DFT results

| Crystal | Space group | Method | Remark | Enthalpy of formation [eV atom⁻¹] | experimental value |
|---|---|---|---|---|---|
| Cr3Fe3Ga2C2 | P-4m2 | RPBE | doubtful: it includes the strain energy of another functional's geometry | -0.04 | - |
| CoPtCu | P3m1 | DFT-PBEsol | - | 0.04 | - |
| HfZr2VN4 | Pmm2 | DFT (r2SCAN) | - | -1.81 | - |
| Hf2VMoN4 | P4mm | DFT-PBE | not the ground state | -1.13 | - |
| PbTiO3 | R32 | MACE-MPA-0 (machine-learned potential) | - | -2.30 | PbTiO3 (macedonite, P4mm): formation enthalpy = -1198.7 kJ/mol (298.15 K) |
| NbWTe4 | P-6m2 | r2SCAN+rVV10 | doubtful: it includes the strain energy of another functional's geometry | -0.27 | - |
| Co2TlS2 | I4/mmm | DFT (LDA) | - | -0.53 | - |
| NbWSe4 | P-6m2 | r2SCAN+rVV10 | doubtful: it includes the strain energy of another functional's geometry | -0.75 | - |
| Al6N5As | Cm | DFT-PBE | - | -0.98 | - |
| monoclinic ZrO2 | P21/c | SevenNet-0+D3(BJ) (machine-learned potential) | - | -3.44 | formation enthalpy = -1097.5 kJ/mol, or -3.7916 eV/atom (baddeleyite, 298 K) |
| GaInN2 | P3m1 | SevenNet-0+D3(BJ) (machine-learned potential) | - | -0.25 | - |
| WO2 | P21/c | DFT (r2SCAN) | doubtful: it includes the strain energy of another functional's geometry | -1.79 | formation enthalpy = -587 kJ/mol |
| PtAg2Au3 | P4mm | DFT-PBE | doubtful: it includes the strain energy of another functional's geometry | 0.05 | - |
| Na2MnNiO3 | P212121 | PBE+U | - | -1.54 | - |
| LiBiSe2 | R-3m | PET-OMat-S (machine-learned potential) | - | -0.72 | - |
| TaCu5 | R-3c | MACE-MPA-0 (machine-learned potential) | - | 0.16 | - |